Cu₂GaAlO₄ (No. 164); DFT-PBEsol; isotropic shear modulus μ (Hill approximation): 70.65 GPa; Young's modulus (Voigt–Reuss–Hill average): 186.7 GPa; C11: 268.0 GPa; C12: 82.60 GPa; C13: 102.4 GPa